With LAK on r2SCAN geometries, we obtain for a Ga atom (bonded to 4 O; 3.28 Å from the defect) at an O vacancy holding one H (charge -1; as H on metal; the missing O was bonded to 3 In and 1 Ga; nearest metals Ga at 1.5 Å, Zn at 1.9 Å, Ga at 2.2 Å, Zn at 3.2 Å and Ga at 3.3 Å) in amorphous InGaZnO4 (a-InGaZnO4) (remark: such values missed their lab check; a learned potential made the glass; metals trap two of the electrons, and in HSE06 such forms are almost never as stable as charge +1) a ⁷¹Ga quadrupolar coupling constant C_Q of 11.7 MHz.